Compound & Space group & System & Functional & Remark & Volume [Å³/atom] \\
\hline
Pd$_2$Ge & I4/mmm & - & DFT (PBEsol) & - & 16.1 \\
AlMn$_5$ & P4/mmm & - & DFT (PBEsol) & - & 10.9 \\
FeB-type TiSi & Pnma & -0.5% biaxial strain in the (001) plane & DFT (r2SCAN) & - & 14.6 \\
ordered Ge$_{0.125}$Si$_{0.875}$ & Cm & -1.6% (001) biaxial strain & LC-ωPBE & - & 19.4 \\
Cu$_2$MgSrSi$_2$ & P-3m1 & - & DFT (r2SCAN) & - & 18.2 \\
RhTa & P4/mmm & - & r2SCAN+SOC & - & 15.6 \\
Cs$_4$SiGeS$_6$ & Cm & - & PET-MAD-S 1.6+D3(BJ) (machine-learned potential) & - & 33.1 \\
AlZr$_2$N & C2/m & - & SevenNet-0 (machine-learned potential) & - & 16.7 \\
HgTa$_5$ & P4/mmm & - & MACE-MPA-0 (machine-learned potential) & - & 18.6 \\
Y2SnTe4 & C2/m & - & hybrid DFT (HSE06) & - & 35.7 \\
ZrCa$_6$Se$_8$ & Fm-3m & under an applied pressure of 1 GPa & r2SCAN+D3(BJ)-ATM & - & 26.2 \\
CrCo$_2$Se$_4$ & P-42m & - & r2SCAN+rVV10 & doubtful & 22.3 \\